{"compound": "ordered WSe1.5Te0.5", "system": "nanosheet", "method": "HSE06@PBE", "calculated band-gap energy [eV]": 2.0}
{"compound": "trigonal Pt3SSe5", "space_group": "P3m1", "system": "+1% (0001) biaxial strain", "method": "DFT (LDA)", "average volume per atom [A^3/atom]": 19}
{"compound": "monoclinic Sc3Zn2CdGa3O12", "space_group": "Cm", "system": "uniaxial strain ε = -2% along [010]", "method": "DFT-PBEsol", "E_strained − E_unstrained [meV per atom]": 2.545, "longitudinal stress in uniaxial tension (+) or compression (−) [GPa]": -3.394}
{"compound": "orthorhombic HfZrN", "space_group": "Cmmm", "method": "MACE-MPA-0 (machine-learned potential)", "lowest optical phonon frequency at Γ (imaginary shown as negative) [1/cm]": 27.53}
{"compound": "cubic ordered Ge0.125Si0.875", "space_group": "P-43m", "method": "GFN1-xTB (tight binding)", "remark": "without LO-TO splitting", "highest-frequency Γ mode without LO–TO splitting [1/cm]": 439}
{"compound": "trigonal Co3NiSiGe", "space_group": "P3m1", "method": "SevenNet-0 (machine-learned potential)", "elastic stiffness constant C44 [GPa]": 34.45}
{"compound": "ZnCdSe2", "space_group": "P3m1", "system": "+1.2% biaxial strain in the (0001) plane", "method": "Stillinger-Weber (force field)", "E_strained − E_unstrained [meV per atom]": 2.785, "average in-plane stress (σ_xx + σ_yy)/2 (tensile > 0) [GPa]": 1.500}
{"compound": "tetragonal BeCo3O4", "space_group": "I-42m", "method": "WC", "remark": "not the ground state", "net magnetization [μB per atom]": 1.1}
{"compound": "B3NPAs", "space_group": "Cm", "method": "GFN1-xTB (tight binding)", "longitudinal wave velocity of the polycrystalline aggregate [km/s]": 9.410, "polycrystalline transverse sound velocity [km/s]": 5.324, "elastic Debye temperature θ_D [K]": 808.7}
{"compound": "Cr3Si-type Mo3Pt", "system": "uniaxial strain ε = -1.6% along [111]", "lab value": "unstrained Mo3Pt (Pm-3n): a = 4.987 Å", "method": "DFT-PBEsol", "a-axis lattice constant [Å]": 4.954, "mass density [g cm⁻³]": 13.20, "average nearest-neighbor distance [Å]": 2.549, "minimum first-shell distance around Mo [Å]": 2.477, "maximum first-shell bond length around molybdenum [Å]": 3.089, "mean strain normal to the load axis [%]": 0.677}
{"compound": "cubic AgCu2Al", "space_group": "F-43m", "method": "MACE-MPA-0 (machine-learned potential)", "average volume per atom [A^3/atom]": 14}
{"compound": "trigonal Y2Ge2Te5", "space_group": "P-3m1", "method": "vdW-DF-cx", "remark": "doubtful: it includes the strain energy of another functional's geometry", "heat of formation [eV per atom]": -0.8}
{"compound": "tetragonal MgLaAlO4", "space_group": "I4mm", "method": "DFT-PBE", "mass density [g cm⁻³]": 4.885, "average nearest-neighbor distance [Å]": 1.892, "a-axis lattice constant [Å]": 3.867, "unit-cell edge length c [Å]": 11.55, "Al-site bond length averaged over the 5 nearest neighbours [Å]": 2.208}
{"compound": "hexagonal Mo3InSe3", "space_group": "P63/m", "system": "uniaxial strain ε = -3% along [11-20]", "method": "DFT (LDA)", "average volume per atom [A^3/atom]": 20}
{"compound": "trigonal GeBi3SbS7", "space_group": "P3m1", "method": "DFT-PBE", "m_e* [m_0]": 0.23}
{"compound": "NiFePBr", "system": "nanosheet, uniaxially strained in-plane by +1.6%, normal to a shortest lattice vector", "method": "DFT (r2SCAN)", "density of states within about 0.2 eV of the Fermi energy [states/eV per atom]": 0.541, "E_strained − E_unstrained [meV per atom]": 1.890, "uniaxial stress (tension positive) [N/m]": 1.068}